{"compound": "β-Si3N4", "system": "Rh_i center, q = +1, S = 1, approximate S6 symmetry", "method": "PBEsol on HSE06 geometries", "net spin on all the N atoms [electrons]": 0.49, "net spin on all the Rh atoms [electrons]": 1.49, "net spin on all the Si atoms [electrons]": 0.01}